Calculated properties

Task: estimate the DFT (r2SCAN) result for TaW₅Mo (Fmm2).
Answer: lattice parameter a 3.179 Å, lattice constant b 4.510 Å, lattice parameter c 31.47 Å, mass density 17.61 g/cm^3, mean NN distance 2.733 Å and shortest nearest-neighbor distance 2.726 Å